Computed values

Q: What does r2SCAN+rVV10 give for Cs₃KIn₂Br₆ (C2/m, no. 12)?
A: The formation energy is -1.56 eV per atom.

Q: What does r2SCAN meta-GGA give for Sr3IrGa3 (C2/m)?
A: The formation energy is -0.51 eV per atom.

Task: estimate the r2SCAN+rVV10 result for Cu2BeGeTe4 (I-4).
Answer: formation energy -0.19 eV per atom

Task: estimate the r2SCAN meta-GGA result for AgIrS₂ (P2/c, no. 13).
Answer: formation energy -0.36 eV per atom